First-principles data

pristine TiN(100), full inhibitor layer of methanethiol (bound by MeSH → CH3S* + ½ H2), 1.78 nm² cell, 6.2 molecules per nm² | r2SCAN+rVV10 (remark: its electronic state is in doubt) | average sulfur–titanium distance for the bonds that attach the adsorbate to the surface: 2.56 Å | average total Bader charge of the largest chemisorbed fragment of a molecule: -0.50 e | inhibitor-induced change in the dipole moment of the cell, relative to the uninhibited surface, positive if its positive end points away from the surface: -0.81 e Å